Simulation summary

Within HSE, Sr2La10Ga10HfSiO36 (space group P3) is found to have a computed fundamental gap including spin–orbit effects of 5.43 eV. rhombohedral Ga7 Hg4 In1 O16 (space group R-3m) was studied in HSE, where its computed fundamental gap including spin–orbit effects equals 2.01 eV.